Compound & Symmetry & Case & Method & Remark & Result \\
\hline
Al2Cd4AgIr & R3m & - & DFT-PBE & - & atomic volume 21 Å3/atom \\
BaB6 & Pm-3m & - & MACE-MPA-0 (machine-learned potential) & without LO-TO splitting & top zone-centre optical mode 1110 cm⁻¹ \\
ordered Sn0.25Ge0.25Si0.5O2 & Cmm2 & (001) biaxial strain, ε = -3% & GW (G0W0@PBE) & - & computed energy band gap 5.2 eV \\
VTi2Hf2N5 & R-3m & - & PET-OMAD-S (machine-learned potential) & - & atomic volume 10 Å3/atom \\
ordered TiGe0.5Si1.5 & C2 & - & DFT-PBEsol & - & atomic volume 14 Å3/atom \\
CdI2-type HfSe2 & - & uniaxially strained by -0.5% along [11-20] & DFT (LDA) & - & strain energy 0.248 meV atom⁻¹; uniaxial stress (+ tensile, − compressive) -0.609 GPa \\
ordered CdS0.5Se0.5 & P-4m2 & - & DFT-PBE & without LO-TO splitting & top zone-centre optical mode 241 cm⁻¹ \\
Ba2LaSbS6 & Fm-3m & - & PET-OMAD-S (machine-learned potential) & - & lowest zone-centre optic mode frequency (negative when imaginary) -103.9 cm⁻¹ \\
Na6ZnS4 & P63mc & - & DFT-r2SCAN & - & atomic volume 21 Å3/atom \\
L10 PtCo & P4/mmm & - & MACE-MPA-0 (machine-learned potential) & without LO-TO splitting & top zone-centre optical mode 190 cm⁻¹ \\
Ge2CO6 & C222 & pressurized to 5 GPa & DFT-r2SCAN & - & conduction-band effective mass 0.49 m_0 \\
Ba2ZrTiO6 & P4/mmm & - & GW (G0W0@PBEsol) & - & computed lowest direct bandgap 3.798 eV \\